Calculated properties

An O atom (bonded to 1 In, 1 Ga and 2 Zn; 2.99 Å from the defect) at an O vacancy holding two H (charge +2; as one H on metal and a hydroxyl; the missing O was bonded to 3 In and 1 Zn; nearest metals Zn at 1.7 Å, In at 2.2 Å, In at 2.3 Å, In at 2.5 Å and Zn at 3.0 Å) in amorphous InGaZnO4 was studied in r2SCAN (remark: not checked against measurements; a learned potential made the glass; without the cell's charged background, about 0.2 eV higher per unit of positive charge; with the core hole its sign may differ), where its ΔEB(O 1s, initial state) with respect to the pristine-film O average equals 0.01 eV and its initial-state contribution to the O 1s binding energy shift, referenced to the same atom with no defect present equals 0.25 eV.